At the DFT (PBEsol) level, InLiPI (space group R3m, #160) (under 2 GPa pressure) shows a lattice constant a of 3.995 Å, a lattice constant c of 19.91 Å, a density of 5.060 g/cm³, a mean distance to the nearest neighbour of 2.671 Å, a shortest distance from P to its first shell of neighbours of 2.520 Å and a longest distance from P to its first shell of neighbours of 2.520 Å.
According to DFT (PBE), Ti2ZrHfO8 (space group P2, #3) has a lattice constant a of 5.511 Å, a lattice constant b of 5.525 Å, a lattice constant c of 5.821 Å, a density of 5.231 g/cm³, a mean distance to the nearest neighbour of 1.961 Å and a β of the conventional cell of 117.9 °.
According to DFT (PBEsol), HfSiO4 (space group Cmmm, #65) (under 4.5 GPa pressure) has a lattice constant a of 6.296 Å, a lattice constant b of 6.459 Å, a lattice constant c of 2.931 Å, a density of 7.540 g/cm³, a mean distance to the nearest neighbour of 1.837 Å and a shortest distance from Si to its first shell of neighbours of 1.756 Å. Measurements on HfSiO4 (hafnon, zircon type, I41/amd) at ambient pressure find a density of 7 g/cm³.
At the rVV10 level, ordered W0.5Mo0.5Te2 (space group P-6m2, #187) (-0.8% axial strain in the [1-100] direction) shows a lattice constant a of 3.577 Å, a lattice constant c of 14.27 Å, a density of 8.257 g/cm³, a mean distance to the nearest neighbour of 2.761 Å, a shortest distance from W to its first shell of neighbours of 2.763 Å and a longest distance from W to its first shell of neighbours of 2.769 Å.
At the r2SCAN meta-GGA level, Ga2Sc2YN5 (space group Imm2, #44) (-0.8% axial strain in the [001] direction) shows a lattice constant a of 3.157 Å, a lattice constant b of 4.602 Å, a lattice constant c of 15.64 Å, a density of 5.675 g/cm³, a mean distance to the nearest neighbour of 2.172 Å and a shortest distance from Y to its first shell of neighbours of 2.286 Å.
According to DFT (PBEsol), Al8Cu3Pt2Co3 (space group Pmm2, #25) ((001) biaxial strain, ε = +2.4%) has a lattice constant a of 2.979 Å, a lattice constant b of 6.053 Å, a lattice constant c of 11.40 Å, a density of 7.865 g/cm³, a mean distance to the nearest neighbour of 2.526 Å and a shortest distance from Pt to its first shell of neighbours of 2.605 Å.
According to DFT-LDA, Sn2NiAg5 (space group Pmm2, #25) (-1% axial strain in the [100] direction) has a lattice constant a of 4.520 Å, a lattice constant b of 5.730 Å, a lattice constant c of 5.124 Å, a density of 10.45 g/cm³, a mean distance to the nearest neighbour of 2.761 Å and a shortest distance from Ni to its first shell of neighbours of 2.667 Å.
At the PBE+U level, AlAu2Eu2 (space group P4/mbm, #127) shows a lattice constant a of 7.721 Å and a lattice constant c of 4.394 Å.